Simulation summary

1. trigonal Hf5TiC3N3 (space group #156), neutral V_N defect (site 3 of 3), 36-atom supercell, referenced to the pure elements: r2SCAN (remark: doubtful) formation energy E_f 3.5 eV
2. Rb4PbBr6 (space group R-3c), neutral Rb vacancy (6-fold site), 44-atom cell, from the pure elements: r²SCAN+rVV10 (remark: doubtful: it includes the strain energy of another functional's geometry) formation energy E_f 4.6 eV
3. Hf2TiNi4Si4 (space group Immm), neutral Hf vacancy, 33-atom cell, from the pure elements: LDA (remark: doubtful: it includes the strain energy of another functional's geometry) formation energy E_f 4.6 eV
4. triclinic BiIn3Sb2Te9 (space group #1), neutral V_Te defect (site 3 of 9), 30-atom supercell, referenced to the pure elements: LDA (remark: doubtful: it includes the strain energy of another functional's geometry) formation energy E_f 1.5 eV
5. cubic TiNb3 (space group #225), neutral V_Nb defect (next to 8 Nb), in the titanium-rich limit, using a cell of 32 atoms: PET-MAD-S 1.6 (machine-learned potential) formation energy E_f 2.3 eV
6. tetragonal HfPdZn4 (space group #123), neutral Pd_Zn defect (8-fold site), 24-atom supercell, referenced to the pure elements: PBEsol formation energy E_f -0.4 eV
7. hexagonal ordered CaZnSi0.5Ge0.5 (space group #187), neutral V_Ge defect, 24-atom supercell, referenced to the pure elements: r2SCAN formation energy E_f 2.5 eV
8. Au12Cu3Zn (space group P4/mmm), neutral Cu vacancy (site 2 of 2), 32-atom cell, from the pure elements: PBEsol formation energy E_f 0.4 eV
9. tetragonal TiMoN (space group #129), neutral V_N defect, 24-atom supercell, referenced to the pure elements: PET-OMAD-S (machine-learned potential) formation energy E_f 3.2 eV
10. orthorhombic ordered Mg0.5Hg0.5S (space group #26), neutral V_S defect (site 2 of 2), 32-atom supercell, referenced to the pure elements: HSE06 (remark: doubtful: it includes the strain energy of another functional's geometry) formation energy E_f 2.4 eV
11. trigonal ordered In0.75Ga0.25As (space group #156), neutral V_In defect (site 2 of 3), 32-atom supercell, referenced to the pure elements: PBEsol+D3 (remark: doubtful: it includes the strain energy of another functional's geometry) formation energy E_f 3.2 eV
12. PdNi3GeSi3 (space group R3), neutral Ni vacancy, 32-atom cell, from the pure elements: r²SCAN-L (remark: doubtful: it includes the strain energy of another functional's geometry) formation energy E_f 0.4 eV